OH-terminated α-quartz SiO2(0001) (9.7 geminal silanols/nm²), etch step (*O)SiF3 + CF2(g) → SiF3-CF2-*O (CF2 inserting into the Si-O back bond; once the site has reacted with 1 HF), 1.44 nm² cell
functional: transition-state theory on r2SCAN+rVV10
remark: this method missed its lab check on barriers; a higher saddle may lie on the way
log10 of the rate per empty site in s⁻¹ for gas-phase reactant at 1 Torr crossing the barrier at 25 °C: -16.4
log10 of the rate per empty site in s⁻¹ for gas-phase reactant at 1 Torr crossing the barrier at 250 °C: -9.7
log10 of the rate per empty site in s⁻¹ for gas-phase reactant at 1 Torr crossing the barrier at 600 °C: -6.0
log10 of the unimolecular rate constant in s⁻¹ at 25 °C, adsorbed state to transition state: -12.1
log10 of the unimolecular rate constant in s⁻¹ at 250 °C, adsorbed state to transition state: -2.9
log10 of the unimolecular rate constant in s⁻¹ at 600 °C, adsorbed state to transition state: 2.0

Si(111) with each surface Si atom capped by one hydrogen atom, reaction Si-H* + Si2Cl6 → Si-Si(SiCl3)Cl2* + HCl (ligand exchange on a hydrogen-ended surface; SiCl3 = trichlorosilyl), 1.15 nm² cell
functional: transition-state theory on RPBE//r2SCAN+rVV10
remark: not checked against measurements
log10 reaction rate (s⁻¹ per free site, from the gas, 1 Torr, 100 °C): -42.9
log10 reaction rate (s⁻¹ per free site, from the gas, 1 Torr, 200 °C): -33.7
log10 reaction rate (s⁻¹ per free site, from the gas, 1 Torr, 300 °C): -27.7
log10 reaction rate (s⁻¹ per free site, from the gas, 1 Torr, 400 °C): -23.4